DFT results

The band of the bend of OH bonded to Si (mixed with the Si-O stretch of OH bonded to Si; the higher in wavenumber of 2 such; 2 modes per cell) at the reacting site after the step Hf-O-H* + HfCl4 → Hf-O-HfCl3* + HCl (earlier: HfCl4 binds at O-H and loses Cl as HCl, then H2O replaces the grafted group's Cl with OH, releasing HCl (three times)) on α-cristobalite SiO2(101) with a single-silanol density of 4.9 nm⁻² (A_cell = 1.6 nm²) was studied in PBEsol (remark: not checked against measurements; the product may have lower forms; rough, from few k-points), where its infrared intensity per cell, sum of the two in-plane polarizations equals 360 km/mol.
The band of the torsion of OH bonded to Si (one mode per cell) at the reacting site before the step O-H* + O-MoO2Cl* → (O)2MoO2* + HCl (earlier: MoO2Cl2 binds at O-H and loses Cl as HCl) on OH/H-terminated Si(100)-(2×1) (one of each per dimer, all OH on the same side of the dimer row) (A_cell = 1.2 nm²) was studied in PBEsol (remark: not checked against measurements; another conformer than in r2SCAN+rVV10), where its out-of-plane IR intensity per cell equals 0.6 km/mol.
The band of the O-H stretch of hydrogen-bonded OH bonded to Si (one mode per cell) at the reacting site after the step O-Si(SiCl3)Cl2* + H2O → O-Si(SiCl3)Cl(OH)* + HCl (earlier: Si2Cl6 binds at O-H and loses Cl as HCl; SiCl3 = trichlorosilyl) on amorphous InGaZnO4 with 6.9 OH/nm² (A_cell = 1.2 nm²) was studied in r2SCAN+rVV10 (remark: not checked against measurements; one small patch, and a learned potential made the glass; the product may have lower forms), where its out-of-plane IR intensity per cell equals 190 km/mol.